Simulation summary

With r2SCAN+rVV10, we obtain for ZrO2 with the monoclinic P21/c structure, Ho acceptors on 6.25% of the cation sublattice, O-site vacancies (1.56%) providing charge compensation (fully relaxed, single Zr30Ho2O63 SQS) an ECN of Ho of 6.8, a mean Ho bond length of 2.272 Å, an ECN of Zr of 6.6, a mean Zr bond length of 2.138 Å, an ECN of O of 3.4 and a mean O bond length of 2.145 Å.